Simulation summary

Task: estimate the GGA-PBEsol result for the GaAs(110)-supported Ti_3 cluster (bare support) (lowest energy found, reactions with the surface allowed) (remark: the same calculation in r2SCAN+rVV10 missed its lab check; an atom lies within the surface; it reacts with the surface, and a lower structure may well be missing).
Answer: cluster binding energy per atom vs. separated adatoms on the surface (positive = bound) 1.06 eV, energy per atom above the bulk-metal reference 0.32 eV and binding energy per atom relative to free atoms (positive = bound) 5.50 eV

Task: estimate the r2SCAN+rVV10 result for W interstitial within a freestanding 2H-WTe₂ monolayer (remark: not checked against measurements).
Answer: formation energy for charge state q = 0, with μ_W from body-centered cubic W 2.43 eV

Q: What does HSE give for F at the O position paired with Mg at the Hf position in ordered Hf₀.₅Zr₀.₅O₂ in Pc, No. 7 (ordered phase of the alloy, minimum-energy defect configuration at each q) (remark: not checked against measurements)?
A: The ΔV_rel (q = -1, EF = EV) is 0.8 Å³, the relaxation volume ΔV_rel of the -1 charge state, Fermi energy at the conduction band edge is -0.9 Å³, the linear strain dependence of the formation energy under in-plane biaxial tension on (001), defect charge -1, Fermi level pinned at the valence band edge is 16 meV/% and the formation energy strain slope, uniaxial tension ∥ [100], q = -1, EF − E_VBM = 0 is 19 meV/%.

Task: estimate the r²SCAN result for an ordered alloy formed by replacing 1 out of every 2 Ga atoms with In in GaN in P6₃mc, No. 186 (wurtzite, charge-neutral GaInN₂ supercell, space group P3m1, In occupying entire (0001) planes, uniaxial tension along [0001], other stress components relaxed).
Answer: transverse strain perpendicular to the loading direction and to [21̄1̄0] at 1% tensile strain -0.3 %, transverse strain perpendicular to the loading direction and to [21̄1̄0] at 2.5% tensile strain -0.6 %, transverse strain perpendicular to the loading direction and to [21̄1̄0] at 5% tensile strain -1.1 %, transverse strain perpendicular to the loading direction and to [21̄1̄0] at 7.5% tensile strain -1.5 %, transverse strain perpendicular to the loading direction and to [21̄1̄0] at 10% tensile strain -1.8 % and transverse strain perpendicular to the loading direction and to [21̄1̄0] at 12.5% tensile strain -1.9 %

Q: What does r2SCAN+rVV10 give for wurtzite Al0.75Sc0.25N with Ca on 6.25% of the cation sites and compensating vacancies on 2.08% of the N sites (stress-free, one quasi-random Al33Sc12Ca3N47 cell, lowest unconstrained path found for polarization reversal in 48 formula units) (remark: not checked against measurements)?
A: The ΔEsw (switching barrier) is 65.4 meV per formula unit.

Task: estimate the r2SCAN + T-matrix and Boltzmann transport result for Sn at the As position in cubic BAs in F4̄3m, No. 216 (net charge -1 per defect, number density 1 x 10^20/cm^3, scattering by free charge carriers excluded) (remark: this method missed its lab check on dopants that give free carriers).
Answer: drop in κ_lat at T = 300 K 87 % and added lattice thermal resistivity Δ(1/κL) at 300 K 4.5 m K/kW

Q: What does HSE06-D3(BJ)//r2SCAN+rVV10 give for the reaction C5H15N2Si* + H* → CH4 + C4H12N2Si* at a full inhibitor layer of tris(dimethylamino)(methyl)silane (bound by SiMe(NMe2)3 + H* → SiC5H15N2* + C2H7N; 1.8 per nm²) on amorphous Al₂O₃ with 7.2 OH/nm² (1.11 nm² surface unit cell) (remark: r2SCAN+rVV10 missed its lab check on layers' densities and losses; one patch of a glass that a learned potential made; the slab has a lower form)?
A: The ΔE‡ is 1.74 eV, the ΔE_rxn (adsorbed products) is -0.35 eV, the reaction energy after desorption of the gaseous product is -0.13 eV and the energy of desorption of the volatile product is 0.22 eV.

Task: estimate the B2GP-PLYP-D3(BJ)//ωB97X-D3(BJ) result for gaseous BOF (name: fluorooxoboron) (remark: not checked against measurements).
Answer: vertical IP 13.52 eV and adiabatic IP 13.04 eV

Q: What does HSE06 on r2SCAN geometries give for an O atom (bonded to 3 Ga; to 1 In and 3 Ga without the defect; 3.38 Å from the defect) at an O vacancy (charge +2; the missing O was bonded to 1 In and 2 Ga; nearest metals Ga at 2.1 Å, In at 2.2 Å, Ga at 2.4 Å, Zn at 3.0 Å and Ga at 3.0 Å) in amorphous InGaZnO₄ quenched at 270 K/ps (remark: such values missed their lab check; a learned potential made the glass; includes a lasting rearrangement of the glass)?
A: The oxygen-17 quadrupolar coupling C_Q is 4.33 MHz.

Task: estimate the r2SCAN molecular dynamics result for the recoil ejection of Au from the surface of bare Au(111) (kick along the outward normal to the Au atom, which has 9 Au-Au bonds to the surface and is outermost, 0.87 nm² cell at 0 K, one trajectory after a recoil of 4.587 eV).
Answer: magnetisation integrated within the Au's atomic spheres at t = 252.41 fs 0.32 μ_B and magnetisation integrated within the Au's atomic spheres at t = 330.41 fs 0.38 μ_B

Task: estimate the r2SCAN with spin–orbit coupling result for Hf₅Ir₃ in P6₃/mcm, No. 193 (r2SCAN-relaxed structure).
Answer: ballistic conductance per unit area across the (0001) plane 0.401 ×10¹⁵ S/m², ballistic conductance per unit area across the (101̄0) plane 0.212 ×10¹⁵ S/m², ballistic conductance per unit area across the (112̄0) plane 0.213 ×10¹⁵ S/m² and ballistic conductance per unit area across the (101̄1) plane 0.354 ×10¹⁵ S/m²

Q: What does r2SCAN ΔSCF on r2SCAN+rVV10 geometries give for an N atom (bonded to 2 C and Si) of intact adsorbed SiMe3(NMe2) on Ir(111)-(2×2)-O (θ = 1/4, fcc sites) (adsorption density 0.98 nm⁻²) (remark: its lab check passed, but had no case like this; at best metastable, as a reacted form is lower)?
A: The EB(N 1s) (EF = 0, calibrated to one experimental line) is 398.09 eV.

Task: estimate the ωB97X-D3(BJ) result for an intermediate of the gas-phase ligand exchange Pt(CH3)2(cod) + Si2H6 → PtH(CH3)(cod) + CH3SiH2SiH3 (singlet, whose only reacting bonds are the old Pt-C and the new Pt-H; cod: 1,5-cyclooctadiene).
Answer: interatomic distance R(Pt-C) for the bond cleaved during the reaction 2.16 angstrom, Pt-C MBO (bond broken on reaction) 0.81, interatomic distance R(Si-H) for the bond cleaved during the reaction 2.71 angstrom, Si-H MBO (bond broken on reaction) 0.04, Pt–H distance (bond formed in the reaction) 1.62 angstrom and Mayer bond order for the platinum–hydrogen bond established in the course of the reaction 0.75

Task: estimate the HISS result for As at the Si position paired with the H interstitial in quartz (SiO₂) in P3₂21, No. 154 (N↑ − N↓ equivalent to 1 μB at q = -1 and 0 μB at q = -2, higher-lying local minimum at q = -1) (remark: one charge is never the lowest (negative U); the pair isn't bound at some charges).
Answer: configuration-coordinate difference ΔQ between the q = -1 and q = -2 equilibrium geometries 5.04 amu^½ Å and largest atomic displacement between the -1 and -2 charge states 0.61 angstrom

Q: What does ωB97X-D3(BJ) give for gaseous ZrF3(NMe2) (name: (dimethylamido)trifluorozirconium)?
A: The distance between the central Zr atom and a coordinating F atom is 1.921 angstrom, the r(Zr-N) is 1.995 angstrom, the smallest angle between two Zr–F bonds at the same Zr atom is 107 degrees, the maximum bond angle θ(F-Zr-F) is 113 degrees and the angle subtended at Zr by F and N is 108 degrees.

Task: estimate the ωB97X-D3(BJ) result for gaseous SiI (name: iodosilylidyne radical).
Answer: Si partial atomic charge (Hirshfeld) 0.09 e, I partial atomic charge (Hirshfeld) -0.09 e, Si Hirshfeld spin population 0.87 and I Hirshfeld spin population 0.13

Task: estimate the r2SCAN+rVV10 result for CF₄ adsorbate on a hydroxylated Y₂O₃(111) surface (bixbyite structure) with a bridging OH coverage of 3.1 per nm² (non-dissociative adsorption, θ = 0.52 nm⁻²).
Answer: min. d(F–Y), adsorbate F to surface Y 2.84 angstrom and largest C-F bond length change, adsorbed minus free molecule -0.011 angstrom

Q: What does r2SCAN+rVV10 give for the reaction O-H* + HfCp(NMe2)3 → O-Hf(C5H5)(NMe2)2* + HNMe2 (HfCp(NMe2)3 = (cyclopentadienyl)tris(dimethylamido)hafnium) at a full inhibitor layer of pyrrole (bound by pyrrole + OH* → C4H4N* + H2O; 3.3 per nm²) on amorphous HfO₂ with 6.7 OH/nm² (1.19 nm² surface unit cell) (remark: one patch of a glass that a learned potential made)?
A: The reacting H···N separation at the transition state is 1.20 angstrom, the reacting Hf···O separation at the transition state is 3.38 angstrom, the reacting O···H separation at the transition state is 1.30 angstrom and the reacting Hf···N separation at the transition state is 2.16 angstrom.

Task: estimate the CCSD(T)//ωB97X-D3(BJ) result for the gas-phase dissociative ionization e⁻ + SiH(NHMe) → Si(NHMe)⁺ + H + 2 e⁻ (remark: not checked against measurements).
Answer: thermochemical threshold at 0 K 9.84 eV

Q: What does binary-encounter-Bethe (BEB) theory on Hartree-Fock orbitals with an ωB97M-V threshold give for gaseous IrI3 (name: iridium triiodide) (remark: not checked against measurements; its ionization threshold is unsure; Hartree-Fock's electronic state may differ from DFT's; a ground state's spin is unsure)?
A: The maximum total electron-impact ionization cross section is 21.0 Å² and the E(σ_max) for electron-impact ionization is 58 eV.

Task: estimate the GGA-PBEsol result for YPd2Si in Pnma (r2SCAN structure, axes c < b < a).
Answer: ballistic conductance per unit area across the (001) plane 0.190 ×10¹⁵ S/m², ballistic conductance per unit area across the (100) plane 0.249 ×10¹⁵ S/m², ballistic conductance per unit area across the (010) plane 0.336 ×10¹⁵ S/m², ballistic conductance per unit area across the (110) plane 0.288 ×10¹⁵ S/m², ballistic conductance per unit area across the (101) plane 0.219 ×10¹⁵ S/m² and ballistic conductance per unit area across the (011) plane 0.252 ×10¹⁵ S/m²

Task: estimate the HSE06 ΔSCF result for a Hf atom (bonded to 6 O at 1.97 to 2.55 Å; 1.9 Å into the amorphous HfO2 from the interface) in a stack of HfO₂/Ga-terminated GaAs(001) (remark: atoms' shifts narrowly missed their lab check; one small model of the interface; the frozen core made Hf's shifts 21% too large in test molecules).
Answer: Hf 4f CLS vs. mean BE inside a-HfO₂ 0.14 eV

Task: estimate the ωB97X-D3(BJ) result for gaseous AlCpCl2⁻ (doublet, rearranged, anion of: dichloro(cyclopentadienyl)aluminium).
Answer: zero-point energy EZP 2.332 eV

Task: estimate the binary-encounter-Bethe (BEB) theory on Hartree-Fock orbitals with an ωB97M-V threshold result for gaseous ZrCl3(NH2) (name: amidotrichlorozirconium) (remark: not checked against measurements; Hartree-Fock's electronic state may differ from DFT's).
Answer: total electron-impact ionization cross section at 100 eV 14.6 Å², total electron-impact ionization cross section at 200 eV 11.6 Å², total electron-impact ionization cross section at 500 eV 6.74 Å² and total electron-impact ionization cross section at 1000 eV 4.07 Å²